Calculated properties

The reaction O-[C5H15N2Si]* + MoO2Cl2 → O-MoOCl2(O[C5H15N2Si])* at a full inhibitor layer of tris(dimethylamino)(methyl)silane (bound by SiMe(NMe2)3 + H* → SiC5H15N2* + C2H7N; 1.8 per nm²) on amorphous Al2O3 surface with an OH density of 7.2 nm⁻² (1.11 nm² cell, gas at 10 Pa) was studied in transition-state theory on HSE06-D3(BJ)//r2SCAN+rVV10 (remark: not checked against measurements; one patch of a glass that a learned potential made; other bonds change too; the product can fall back, so it assumes a further step that takes 1 s; the slab has a lower form; with estimated vibrations), where its log10 of the net turnover frequency in s⁻¹ at 250 °C, neglecting competing reactions equals -6.7, its log10 of the net turnover frequency in s⁻¹ at 400 °C, neglecting competing reactions equals -8.4 and its log10 of the net turnover frequency in s⁻¹ at 550 °C, neglecting competing reactions equals -9.4.

The reaction Ru(chd)(CO)3 → C9H7O3Ru* + H* (by C-H scission; Ru(chd)(CO)3 = tricarbonyl(1,3-cyclohexadiene)ruthenium) at a full inhibitor layer of butanethiol (bound by BuSH → C4H9S* + ½ H2; 5.7 per nm²) on bare Ru(0001) slab (1.57 nm² cell, gas at 10 Pa) was studied in transition-state theory on r2SCAN+rVV10 (remark: not checked against measurements; from a constrained structure, not a true saddle; the final products' energy is unknown; with estimated vibrations), where its log10 of the net turnover frequency in s⁻¹ at 150 °C, neglecting competing reactions equals -65.2, its log10 of the net turnover frequency in s⁻¹ at 250 °C, neglecting competing reactions equals -53.5 and its log10 of the net turnover frequency in s⁻¹ at 350 °C, neglecting competing reactions equals -45.5.

The reaction O-H* + MoOCl4 → O-MoOCl3* + HCl on amorphous SiO2 surface with an OH density of 4.1 nm⁻² (1.45 nm² cell, gas at 10 Pa) was studied in transition-state theory on HSE06-D3(BJ)//r2SCAN+rVV10 (remark: r2SCAN+rVV10 missed its lab check on sticking probabilities; one patch of a glass that a learned potential made; the slab has a lower form), where its log10 of the net turnover frequency in s⁻¹ at 150 °C, neglecting competing reactions equals 3.7, its log10 of the net turnover frequency in s⁻¹ at 250 °C, neglecting competing reactions equals 3.0, its log10 of the net turnover frequency in s⁻¹ at 350 °C, neglecting competing reactions equals 2.4 and its log10 of the net turnover frequency in s⁻¹ at 450 °C, neglecting competing reactions equals 2.0.

Within transition-state theory on optB88-vdW//r2SCAN+rVV10, the reaction Hf(NMe2)4 → HfC8H24N4(H)* (in which the surface's O-H bond parts, with what it took from the surface in brackets; Hf(NMe2)4 = tetrakis(dimethylamido)hafnium) at a full inhibitor layer of acetylacetone (enol) (bound by Hacac + OH* → C5H7O2* + H2O; 3.3 per nm²), less one molecule per cell, on amorphous HfO2 surface with an OH density of 6.7 nm⁻² (1.19 nm² cell, gas at 10 Pa) (remark: not checked against measurements; from a constrained structure, not a true saddle; one patch of a glass that a learned potential made; the product can fall back, so it assumes a further step that takes 1 s; the top may be a constrained point on the way into the layer; with estimated vibrations) is found to have a log10 of the net turnover frequency in s⁻¹ at 150 °C, neglecting competing reactions of -11.4, a log10 of the net turnover frequency in s⁻¹ at 250 °C, neglecting competing reactions of -13.2 and a log10 of the net turnover frequency in s⁻¹ at 350 °C, neglecting competing reactions of -14.4.

The reaction OctSH → C8H17S* + H* (by S-H scission; OctSH = 1-octanethiol) on bare Mo(110) slab (1.54 nm² cell, gas at 10 Pa) was studied in transition-state theory on rev-vdW-DF2//r2SCAN+rVV10 (remark: this method missed its lab check on sticking probabilities; an upper limit; no saddle was found), where its log10 of the net turnover frequency in s⁻¹ at 150 °C, neglecting competing reactions equals 4.3, its log10 of the net turnover frequency in s⁻¹ at 250 °C, neglecting competing reactions equals 4.3, its log10 of the net turnover frequency in s⁻¹ at 350 °C, neglecting competing reactions equals 4.2 and its log10 of the net turnover frequency in s⁻¹ at 450 °C, neglecting competing reactions equals 4.2.

The reaction HfCpCl3 → Hf(C5H5)Cl2* + Cl* (HfCpCl3 = trichloro(cyclopentadienyl)hafnium) at a full inhibitor layer of aniline (bound by aniline → C6H6N* + ½ H2; 5.4 per nm²), less one molecule per cell, on bare Cu(111) (1.48 nm² cell, gas at 10 Pa) was studied in transition-state theory on rev-vdW-DF2//r2SCAN+rVV10 (remark: not checked against measurements; the product can fall back, so it assumes a further step that takes 1 s; with estimated vibrations), where its log10 of the net turnover frequency in s⁻¹ at 150 °C, neglecting competing reactions equals -22.1, its log10 of the net turnover frequency in s⁻¹ at 250 °C, neglecting competing reactions equals -18.2 and its log10 of the net turnover frequency in s⁻¹ at 350 °C, neglecting competing reactions equals -16.6.

Within transition-state theory on optB88-vdW//r2SCAN+rVV10, the reaction O-H* + HfCl4 → O-HfCl3* + HCl on OH-covered wurtzite CoO(0001) (5.7 bridging OH/nm²) as a model for the native oxide on Co (1.40 nm² cell, gas at 10 Pa) (remark: r2SCAN+rVV10 missed its lab check on sticking probabilities; includes a rearrangement of the surface; other bonds change too; the products lie above the transition state; the saddle covers only an earlier part of the step; the saddle covers only part of the step; this method nearly closes the oxide's gap; with estimated vibrations) is found to have a log10 of the net turnover frequency in s⁻¹ at 150 °C, neglecting competing reactions of 2.4, a log10 of the net turnover frequency in s⁻¹ at 250 °C, neglecting competing reactions of 4.0, a log10 of the net turnover frequency in s⁻¹ at 350 °C, neglecting competing reactions of 4.1 and a log10 of the net turnover frequency in s⁻¹ at 450 °C, neglecting competing reactions of 4.0.

Within transition-state theory on r2SCAN+rVV10, the reaction Si-H* + SiCl4 → Si-SiCl3* + HCl on Si(110), with one H on each top Si atom (1.25 nm² cell, gas at 10 Pa) (remark: this method missed its lab check on sticking probabilities; with estimated vibrations) is found to have a log10 of the net turnover frequency in s⁻¹ at 150 °C, neglecting competing reactions of -30.4, a log10 of the net turnover frequency in s⁻¹ at 250 °C, neglecting competing reactions of -24.5, a log10 of the net turnover frequency in s⁻¹ at 350 °C, neglecting competing reactions of -20.5 and a log10 of the net turnover frequency in s⁻¹ at 450 °C, neglecting competing reactions of -17.6.

Within transition-state theory on ωB97M-V//r2SCAN+rVV10, the reaction O-H* + SiMe2(NMe2)2 → O-SiMe2(NMe2)* + HNMe2 (SiMe2(NMe2)2 = bis(dimethylamino)dimethylsilane) on amorphous Ta2O5 surface with an OH density of 4.7 nm⁻² (1.27 nm² cell, gas at 10 Pa) (remark: r2SCAN+rVV10 missed its lab check on sticking probabilities; a lower path may exist; one patch of a glass that a learned potential made; the saddle may be that of another motion; the slab has a lower form; with estimated vibrations) is found to have a log10 of the net turnover frequency in s⁻¹ at 150 °C, neglecting competing reactions of 4.3, a log10 of the net turnover frequency in s⁻¹ at 250 °C, neglecting competing reactions of 4.3, a log10 of the net turnover frequency in s⁻¹ at 350 °C, neglecting competing reactions of 4.0 and a log10 of the net turnover frequency in s⁻¹ at 450 °C, neglecting competing reactions of 3.5.

Within transition-state theory on optB88-vdW//r2SCAN+rVV10, the reaction HfCp2Me2 → HfC12H16* (in which its Hf-C bond parts; HfCp2Me2 = bis(cyclopentadienyl)dimethylhafnium) on amorphous MoO3, OH coverage 4.1 nm⁻² (native MoOx model) (1.46 nm² cell, gas at 10 Pa) (remark: r2SCAN+rVV10 missed its lab check on sticking probabilities; a spin crossing wasn't calculated; an upper limit; no saddle was found; one patch of a glass that a learned potential made) is found to have a log10 of the net turnover frequency in s⁻¹ at 150 °C, neglecting competing reactions of 4.1, a log10 of the net turnover frequency in s⁻¹ at 250 °C, neglecting competing reactions of 4.1, a log10 of the net turnover frequency in s⁻¹ at 350 °C, neglecting competing reactions of 4.1 and a log10 of the net turnover frequency in s⁻¹ at 450 °C, neglecting competing reactions of 4.0.

Within transition-state theory on ωB97M-V//r2SCAN+rVV10, the reaction hexyne → C6H10* (in which the surface's Si-N bond parts; hexyne = 3-hexyne) on amorphous Si3N4, surface groups: 4.3 NH2/nm² + 4.3 NH/nm² (1.16 nm² cell, gas at 10 Pa) (remark: r2SCAN+rVV10 missed its lab check on sticking probabilities; its edge-sharing tetrahedra may be unusually reactive; one patch of a glass that a learned potential made; the adsorbed and transition states count from slightly different forms of the surface; the reference surface relaxed to a lower form; the slab has a lower form; the surface rearranged as it relaxed; with estimated vibrations) is found to have a log10 of the net turnover frequency in s⁻¹ at 150 °C, neglecting competing reactions of -18.3, a log10 of the net turnover frequency in s⁻¹ at 250 °C, neglecting competing reactions of -15.0, a log10 of the net turnover frequency in s⁻¹ at 350 °C, neglecting competing reactions of -12.8 and a log10 of the net turnover frequency in s⁻¹ at 450 °C, neglecting competing reactions of -11.2.

Within transition-state theory on r2SCAN+rVV10, the reaction [C4H12NSi]* + Mo(NMe2)4 → NMe2* + [C4H12NSi]Mo(NMe2)3* (Mo(NMe2)4 = tetrakis(dimethylamido)molybdenum) at a full inhibitor layer of bis(dimethylamino)dimethylsilane (bound by SiMe2(NMe2)2 → SiC4H12N* + C2H6N*; 1.3 per nm²) on bare W(110) slab (1.48 nm² cell, gas at 10 Pa) (remark: not checked against measurements; from a constrained structure, not a true saddle; the final products' energy is unknown; with estimated vibrations) is found to have a log10 of the net turnover frequency in s⁻¹ at 150 °C, neglecting competing reactions of -43.4, a log10 of the net turnover frequency in s⁻¹ at 250 °C, neglecting competing reactions of -36.3 and a log10 of the net turnover frequency in s⁻¹ at 350 °C, neglecting competing reactions of -31.4.